Computed values

Crystal	System	Theory	Remark	net Ru GPC at 200 °C [atoms/nm²]
Ru(dmbd)(CO)3/purge/CH3CH2I/purge/H2/purge sequence for thermal ALD of Ru on Ru(0001)	doses: 10 Pa for 2 s then 100 Pa for 10 s then 100 Pa for 10 s, with 5 s purges, dmbd: 2,3-dimethylbutadiene	a mean-field microkinetic model on RPBE//rev-vdW-DF2 (worse than guessing on published processes)	this model missed its lab check; the model has no sink for the precursor's carbon, so any that stays limits growth; no growth of Ru, with solid C favoured; that may be false, as this functional puts deposition too far uphill	0.11